DFT results

r²SCAN run on (110)-oriented Zr4Si7 surface (space group P-4m2) finished: surface energy = 1.70 J/m2
GGA-PBEsol run on (100)-oriented Ta4O surface (space group C2/m) finished: surface energy = 2.43 J/m2
r²SCAN run on SrV2O6 (space group Pnma), (010) surface finished: surface energy = 0.63 J/m2
r²SCAN+rVV10 run on (110)-oriented LiHgTaS4 surface (space group I-4) finished: surface energy = 0.79 J/m2